Computed values

Task: estimate the LDA result for CuWS<sub>4</sub> [No. 15] (remark: doubtful: it includes the strain energy of another functional's geometry).
Answer: enthalpy of formation -0.38 eV atom⁻¹

Q: What does optPBE-vdW give for LiMgRh<sub>2</sub>Zn<sub>2</sub> [No. 1] (remark: doubtful: it includes the strain energy of another functional's geometry)?
A: The enthalpy of formation is -0.36 eV atom⁻¹.

Task: estimate the vdW-DF-C09 result for Cr<sub>2</sub>CoIrC [No. 12] (remark: doubtful: it includes the strain energy of another functional's geometry).
Answer: enthalpy of formation -0.10 eV atom⁻¹

Q: What does HSE06+D3(BJ) give for a sheet of HfTaSe2Te2 [P2/m] (1 layer) (remark: doubtful: it includes the strain energy of another functional's geometry)?
A: The enthalpy of formation is -0.72 eV atom⁻¹.

Q: What does r²SCAN+D3(BJ)-ATM give for AgH<sub>3</sub>NBr [No. 11]?
A: The enthalpy of formation is -0.47 eV atom⁻¹.

Q: What does PET-MAD-S 1.6 (machine-learned potential) give for Fr<sub>2</sub>MgSeS [No. 46]?
A: The enthalpy of formation is -1.41 eV atom⁻¹.

Task: estimate the SevenNet-l3i5 (machine-learned potential) result for AgCu<sub>2</sub>Zn<sub>3</sub> [No. 123] (remark: doubtful: it relaxed to a cell whose proportions differ from the given one's by over 8%).
Answer: enthalpy of formation -0.09 eV atom⁻¹

Task: estimate the HSE06 result for LaRhAsO [P4/nmm] (remark: doubtful: it includes the strain energy of another functional's geometry).
Answer: enthalpy of formation -2.14 eV atom⁻¹

Q: What does r2SCAN give for Cu<sub>3</sub>Al<sub>2</sub>GaTe<sub>6</sub> [No. 157]?
A: The enthalpy of formation is -0.32 eV atom⁻¹.

Task: estimate the r2SCAN result for Zr<sub>2</sub>Ag<sub>3</sub>PdSn<sub>2</sub> [No. 224].
Answer: enthalpy of formation -0.20 eV atom⁻¹

Q: What does r²SCAN+D3(BJ)-ATM give for CaLaYAg [No. 99]?
A: The enthalpy of formation is -0.12 eV atom⁻¹.

Q: What does SevenNet-0 (machine-learned potential) give for Sr<sub>3</sub>Nb<sub>2</sub>O<sub>8</sub> [No. 166]?
A: The enthalpy of formation is -2.86 eV atom⁻¹.